At the DFT (LDA) level, Au2ZnGeSe4 in I-4 shows a formation energy of -0.2 eV per atom.
According to hybrid DFT (HSE06), SrYNO in P4/mmm has a formation energy of -2.2 eV per atom.
At the DFT (r2SCAN) level, Mg2CdTi3Ru3Ir3 in Imm2 shows a formation energy of -0.5 eV per atom.
At the hybrid DFT (HSE06) level, CuMn2InTe4 in I-42m shows a formation energy of -0.6 eV per atom.
At the rev-vdW-DF2 level, YScZr in P3m1 shows a formation energy of 0.1 eV per atom.
According to MS1, AgScSiSe4 in I-4 has a formation energy of -0.7 eV per atom.
According to DFT (r2SCAN), Zr4CN3 in Cmmm has a formation energy of -1.8 eV per atom.
According to DFT (r2SCAN), SnSi5 in Imm2 has a formation energy of 0.1 eV per atom.
According to PET-MAD-S 1.6 (machine-learned potential), NaCd2GaS4 in I-42m has a formation energy of -1.0 eV per atom.
At the mBEEF level, SnPtO4 in Cmmm shows a formation energy of -1.2 eV per atom.
According to DFT (r2SCAN), Zr3SiC in Pm-3m has a formation energy of -0.5 eV per atom.
At the MACE-MPA-0 (machine-learned potential) level, Zn2Cd2SeTe3 in C2 shows a formation energy of -0.5 eV per atom.
According to PET-OMAD-S (machine-learned potential), Ge5S4Se in I4/mmm has a formation energy of -0.3 eV per atom.
At the WC level, Na4ZnAs2 in R-3m shows a formation energy of -0.4 eV per atom.
According to DFT (LDA), Sn2PtSe6 in P-3m1 (remark: doubtful: it relaxed to a cell whose proportions differ from the given one's by over 8%) has a formation energy of -0.4 eV per atom.
According to hybrid DFT (HSE06), Ti2Sn2PtS10 in P-3m1 (remark: doubtful: it includes the strain energy of another functional's geometry) has a formation energy of -0.8 eV per atom.
At the r2SCAN+D3(BJ)-ATM level, SrAu2O2 in I4_1/amd shows a formation energy of -1.2 eV per atom.
At the hybrid DFT (HSE06) level, K4PdPtH4 in Cmmm (remark: doubtful: it includes the strain energy of another functional's geometry) shows a formation energy of -0.3 eV per atom.
At the hybrid DFT (HSE06) level, NbTaMo4 in P3m1 shows a formation energy of -0.1 eV per atom.
According to hybrid DFT (HSE06), Mn3Co5RuBi3 in Imm2 has a formation energy of 0.0 eV per atom.
At the hybrid DFT (HSE06) level, SnSi2Ge3 in Cm shows a formation energy of 0.1 eV per atom.
At the vdW-DF3-opt1 level, Cs2ZnPbCl6 in Fm-3m shows a formation energy of -1.7 eV per atom.
At the DFT (r2SCAN) level, Rh2In3 in P-3m1 shows a formation energy of -0.5 eV per atom.
At the DFT-PBEsol level, Be2Zn3S2Se3 in R3m shows a formation energy of -0.8 eV per atom.
According to revTPSS, CuNiP in P4/nmm has a formation energy of -0.3 eV per atom.
According to hybrid DFT (HSE06), Zr4InO2S in P-6m2 (remark: doubtful: it includes the strain energy of another functional's geometry) has a formation energy of -1.7 eV per atom.
At the DFT (LDA) level, Pb2GeSeTe2 in Imm2 shows a formation energy of -0.3 eV per atom.
At the SCAN+rVV10 level, YAuAl2 in Cmcm (remark: doubtful: it includes the strain energy of another functional's geometry) shows a formation energy of -0.9 eV per atom.
At the PET-MAD-S 1.6 (machine-learned potential) level, CsCdAs in P4/nmm shows a formation energy of -0.6 eV per atom.
At the hybrid DFT (HSE06) level, CaPdZnGe in R3m (remark: doubtful: it includes the strain energy of another functional's geometry) shows a formation energy of -0.6 eV per atom.
At the DFT (r2SCAN) level, MgTiIrGa in F-43m shows a formation energy of -0.7 eV per atom.
At the DFT (LDA) level, BaPdP in P63/mmc shows a formation energy of -1.0 eV per atom.